## Co₂B (space group I4/mcm)
phonons alone in PBEsol, with the spins held in order, at 300 K results
phonon-limited electron mean free path at 300 K: 8.5 nm
resistivity due to electron-phonon scattering at 300 K: 15.22 uOhm cm
expt.: resistivity = 33 μΩ cm (298 K)

## WMo (space group Cmmm)
r2SCAN meta-GGA results
crystal density: 14.72 g cm⁻³
energy relative to competing phases: 7 meV/atom
cohesive energy of the solid: 6.80 eV per atom
D(EF): 0.46 per eV per atom